Computed values

| crystal | system | method | remark | segregation energy from a substitutional site in bulk Mo (negative if bound) (most stable site) [eV] |
|---|---|---|---|---|
| Cr at the Σ19 symmetric tilt grain boundary of bcc Mo with boundary plane (116) and tilt axis [11̄0] | one solute atom per 0.61 nm² | r²SCAN | this method missed its lab check | -0.95 |